DFT results

We ran r²SCAN ΔSCF on r²SCAN+rVV10 geometries on a C atom (bonded to H and 2 C, and to Ni of the surface; one of 2 alike) of adsorbed MgCp2 (with a ligand detached from its metal) on bare Pnma-NiSi(010) (shortest cell edge along b) (coverage 0.89 × 10¹⁴ cm⁻²) (remark: not checked against measurements; the thin slab distorts; the surface is metastable, as it has a lower form; partly dissociated, with a bond stretched by over 18%; at best metastable, as a reacted form is lower) and found that its core-level C 1s binding-energy shift (relative to C bonded to H, 2 C and Mg in gaseous MgCp2, after adding the adsorbate-free surface's work function) is -1.03 eV, its initial-state part of the C 1s shift (relative to C bonded to H, 2 C and Mg in gaseous MgCp2, after adding the adsorbate-free surface's work function) is 1.61 eV and its final-state (screening) part of the C 1s shift (relative to C bonded to H, 2 C and Mg in gaseous MgCp2, after adding the adsorbate-free surface's work function) is -2.64 eV.

When a C atom (bonded to H and 2 C, and to C of the surface) of intact adsorbed acetylacetone (enol) on clean diamond(100) in the symmetric-dimer (2×1) structure (coverage 0.99 × 10¹⁴ cm⁻²) is calculated with HSE06 ΔSCF on r²SCAN+rVV10 geometries (remark: not checked against measurements; at best metastable, as a reacted form is lower), the C 1s BE shift (ref. C bound to H and 2 C in Hacac vapor) is 0.19 eV.

We ran r²SCAN ΔSCF on r²SCAN+rVV10 geometries on a C atom (bonded to 3 H and C; C-C 1.52 Å) of intact adsorbed GaEt3 on adsorbate-free β-Si3N4(0001) (coverage 0.67 × 10¹⁴ cm⁻²) (remark: not checked against measurements; the surface is metastable, as it has a lower form; partly dissociated, with a bond stretched by over 18%; at best metastable, as a reacted form is lower) and found that its C 1s core-level shift with respect to C bound to 3 H and one C in gas-phase triethylgallium is 0.52 eV, its initial-state part of the C 1s shift (relative to C bonded to 3 H and C in gaseous GaEt3) is 2.24 eV and its screening contribution to the C 1s CLS vs. C bonded to 3 H and C in gas-phase triethylgallium is -1.72 eV.

When a C atom (in C6H14NSi; bonded to 3 H and Si; one of 2 alike) of the adsorbed product of the step O-H* + SiMe3(NC4H8) → O-SiMe2(NC4H8)* + CH4 on α-cristobalite SiO2(101) with 4.9 single silanols per nm² (coverage 0.61 per nm²) is calculated with HSE06 ΔSCF on r²SCAN+rVV10 geometries (remark: not checked against measurements; the product may have lower forms), the core-level C 1s binding-energy shift (relative to C bonded to 3 H and Si in gaseous SiMe3(NC4H8)) is 0.36 eV.

We ran HSE06 ΔSCF on r²SCAN+rVV10 geometries on a C atom (bonded to H and 2 O, and to N of the surface) of intact adsorbed HCOOH on pristine GaN (10-10) facet (coverage 1.01 × 10¹⁴ cm⁻²) (remark: not checked against measurements; at best metastable, as a reacted form is lower) and found that its C 1s XPS chemical shift with respect to C bound to H and 2 O in gas-phase HCOOH is -3.28 eV.

We ran HSE06 ΔSCF on r²SCAN+rVV10 geometries on a C atom (in C5H7O2; bonded to 3 H and C; one of 2 alike) of reacted acetylacetone (enol) (split into C5H7O2 (on Al) and H (on O)) on clean α-Al2O3(0001) (coverage 0.73 × 10¹⁴ cm⁻²) (remark: not checked against measurements; other products may be lower) and found that its ΔBE(C 1s) relative to the C bonded to 3 H and C in gaseous acacH, average of 2 such atoms is -0.69 eV.

We ran r²SCAN ΔSCF on the B_{Si}–C_{Si} pair in 4H-SiC [P63mc] (4H polytype, charge +1, on the Si site with 4 C at 1.88 to 1.89 Å, atom: C with 4 C at 1.50 to 1.86 Å, part of the defect) (remark: such values missed their lab check) and found that its C 1s core-level binding energy shift relative to the average over C sites in the perfect crystal is 3.99 eV, its initial-state contribution to the C 1s core-level shift relative to the average over C sites in the perfect crystal is 4.19 eV and its screening contribution to the C 1s binding-energy shift vs. the carbon site average in the pristine crystal is -0.20 eV.

We ran r²SCAN ΔSCF on r²SCAN+rVV10 geometries on a C atom (bonded to 3 H and C; 1.9 Å above the adsorbate-free surface's top heavy atom) of intact adsorbed AlEt3 on clean m-HfO2(001) (coverage 0.95 × 10¹⁴ cm⁻²) (remark: not checked against measurements; the surface is metastable, as it has a lower form; at best metastable, as a reacted form is lower) and found that its C 1s CLS (zero at C attached to 3 H and C in gas-phase AlEt3) is -0.02 eV, its ground-state (initial-state) contribution to the C 1s CLS relative to C bonded to 3 H and C in gas-phase AlEt3 is 1.41 eV and its final-state (screening) contribution to the C 1s binding-energy shift relative to C bonded to 3 H and C in gaseous AlEt3 is -1.43 eV.